First-principles data

## perovskite barium stannate, F-on-O substitution, 1/24 substitution
LAK results
remark: doubtful: it includes the strain energy of another functional's geometry
substitution energy E_sub: -0.19 eV

## molybdenite (molybdenum disulfide) (P6_3/mmc), As-on-S substitution, (0001)-oriented, in-plane biaxial strain of +0.75%, 1 of 16 sites doped
vdW-DF-cx results
remark: doubtful: it includes the strain energy of another functional's geometry
substitution energy E_sub: 2.01 eV

## wurtzite magnesium telluride, I-on-Te substitution, 1/18 substitution
r²SCAN results
remark: doubtful: it includes the strain energy of another functional's geometry
substitution energy E_sub: 1.91 eV

## TaWN2 (Pmm2), Hf-on-Ta substitution, 1/8 substitution
r²SCAN results
remark: doubtful: it includes the strain energy of another functional's geometry
substitution energy E_sub: -1.44 eV

## ZrTiO4 (Pmma), V substituting for Ti, 1 in 8
r²SCAN results
remark: doubtful: it includes the strain energy of another functional's geometry
substitution energy E_sub: 2.45 eV

## ordered In0.25Ga0.75Se (P3m1), Cd-on-In substitution (site 2 of 2), 1/6 substitution
PET-OMat-S+D3(BJ) (machine-learned potential) results
substitution energy E_sub: 0.74 eV

## Cu3Se2 (Cm), In-on-Cu substitution (7-fold site), 1/18 substitution
PBEsol results
substitution energy E_sub: -0.04 eV

## ZrSnS4 (P3m1), Ga substituting for Sn, 1 in 4
PBE+D3(BJ) results
substitution energy E_sub: 0.83 eV

## lithium chloride (LiCl) (P3m1), Br-on-Cl substitution, 1/18 substitution
MACE-MPA-0 (machine-learned potential) results
substitution energy E_sub: 0.51 eV

## Sc2In3GaN6 (P4mm), Y-on-Sc substitution (site 1 of 2), 1/8 substitution
PBEsol results
remark: doubtful: it includes the strain energy of another functional's geometry
substitution energy E_sub: 0.40 eV

## iron palladium (FePd) (R-3m), Pt-on-Fe substitution, 1/16 substitution
PET-OMat-S (machine-learned potential) results
substitution energy E_sub: -0.63 eV

## tetratantalum hafnium pentacarbide (HfTa4C5) (C2/m), P-on-C substitution (next to 6 Ta), 1/15 substitution
PET-MAD-S 1.6 (machine-learned potential) results
substitution energy E_sub: 1.32 eV

## cubic SrTiO3 (Pm-3m), N substituting for O, 1 in 24
optB88-vdW results
remark: doubtful: it includes the strain energy of another functional's geometry
substitution energy E_sub: 5.11 eV

## GeSi2N4 (R3m), C-on-N substitution (site 3 of 4), 1/16 substitution
r²SCAN results
substitution energy E_sub: 3.90 eV

## beta-silicon nitride (P6_3/m), Ge-on-Si substitution, 1/12 substitution
PW91 results
remark: doubtful: it includes the strain energy of another functional's geometry
substitution energy E_sub: 2.60 eV

## Mn2Co4TlGa (R-3m), Li-on-Mn substitution, 1/8 substitution
SevenNet-l3i5 (machine-learned potential) results
substitution energy E_sub: 0.45 eV

## body-centered cubic niobium, W at a substitutional site, 1/32 substitution
r²SCAN results
remark: doubtful
substitution energy E_sub: -0.06 eV

## SnSTe (P3m1), Sb substituting for Te (site 2 of 2), 1 in 8
LDA results
substitution energy E_sub: 0.17 eV

## wurtzite cadmium selenide, As-on-Se substitution, 1/18 substitution
PET-OMat-S (machine-learned potential) results
substitution energy E_sub: 1.61 eV

## Pd2Ni2SiGe3 (Pm), As substituting for Si, 1 in 4
optB88-vdW results
remark: doubtful: it includes the strain energy of another functional's geometry
substitution energy E_sub: 0.40 eV

## TaInS2 (P3m1), P substituting for S, 1 in 18
PBE results
remark: doubtful: it includes the strain energy of another functional's geometry
substitution energy E_sub: 1.54 eV

## Ta3NbC3 (R3m), P-on-C substitution (site 2 of 3), 1/12 substitution
MS2 results
remark: doubtful: it includes the strain energy of another functional's geometry
substitution energy E_sub: 2.10 eV

## AlBSb2 (R3m), Si substituting for B, 1 in 7
r²SCAN results
substitution energy E_sub: -0.39 eV

## Mn3PdTe4 (C2/m), Li-on-Mn substitution (next to 2 Mn and 6 Te), 1/12 substitution
PBE results
substitution energy E_sub: -1.40 eV